Calculations on an O atom (neighbours Ga at 1.85 Å (which has 4 O), Ga at 1.87 Å (4 O), In at 2.21 Å (5 O); 2.94 Å from the defect) at an O vacancy (charge 0; the missing O was bonded to 2 In and 1 Ga; nearest metals Ga at 1.8 Å, In at 1.8 Å, In at 2.7 Å, Ga at 2.9 Å and Zn at 3.3 Å) in low-density amorphous InGaZnO<sub>4</sub> (5.53 g/cm³) with LAK ΔSCF on r2SCAN geometries (remark: not checked against measurements; a learned potential made the glass) yield an O 1s core-level binding energy shift relative to the O average in the defect-free film of 0.16 eV.

Calculations on Mg on Hf's site in monoclinic HfO2 (P21/c) (charge -1, spin 1/2, about C1 symmetry, nucleus: Mg with 6 O at 2.02 to 2.25 Å, part of the defect, 2.17 Å from the atom with the most spin) with DD-PBE0 on HSE06 geometries (remark: this charge is never the stable one; the isotropic part lacks core polarization) yield an isotropic part of the ²⁵Mg hyperfine tensor of 1.95 MHz and a magnesium-25 anisotropic HFCC b defined by A∥ = a<sub>iso</sub> + 2b of -0.25 MHz.

With scalar-relativistic r2SCAN, we obtain for an isolated pair of neutral S and Ca atoms (lowest electronic state found, the interaction energy over the bare nuclei's repulsion) (remark: not checked against measurements) a screening function at r = 1.6 Å of 0.00167, a screening function at r = 1.8 Å of -0.000249 and a screening function at r = 2 Å of -0.00138.

Calculations on CoH(tmeda)Cl adsorbed on Co(0001) (tmeda: tetramethylethylenediamine) with r2SCAN+rVV10//rev-vdW-DF2 (remark: the same calculation in rev-vdW-DF2 missed its lab check; some starts fell apart, so it may be short-lived) yield a formation energy relative to Co(s), CH<sub>4</sub>(g), NH<sub>3</sub>(g), HCl(g) and H<sub>2</sub>(g) of 2.84 eV.